Calculated properties

a-SiO2 (4.1 OH/nm²), band of the twist of CH2 bonded to C and Si (mixed with the rock of CH3 bonded to C; the lower in wavenumber of 2 such; one mode per cell) at the reacting site after the step O-H* + Si(nPr)Cl3 → O-Si(nPr)Cl2* + HCl, 1.5 nm² surface cell / PBEsol (remark: such values missed their lab check in r2SCAN+rVV10; one small patch, and a learned potential made the glass; the product may have lower forms) / vibrational frequency in the harmonic approximation 974 1/cm
Si(110) covered with hydrogen except at the reacting site, band of the bend of SiH bonded to three Si (2 modes per cell) at the reacting site before the step SiH2Cl* → SiH* + HCl(g) (at two bonded surface atoms (Ge-SiH2Cl and Ge-H)), 1.3 nm² surface cell / rev-vdW-DF2 / intensity-weighted harmonic frequency ΣI_iω_i/ΣI_i 607 1/cm